Computed values

Within PBEsol, a V<sub>4</sub>Cr(10-11) slab (R-3m) (slab thickness = 3.4 Å) is found to have a work function φ of 3.79 eV. Within HSE06, an AgCuNiSn(100) slab (Ama2) (slab thickness = 8.7 Å) is found to have a work function φ of 4.64 eV. Within r2SCAN+D3(BJ)-ATM, a BaRh<sub>2</sub>In(10-10) slab (P6<sub>3</sub>/mmc) (slab thickness = 8.0 Å) is found to have a work function φ of 2.97 eV. Within PBEsol, a V<sub>2</sub>NAs(11-20) slab (P6<sub>3</sub>/mmc) (slab thickness = 4.6 Å) is found to have a work function φ of 4.42 eV.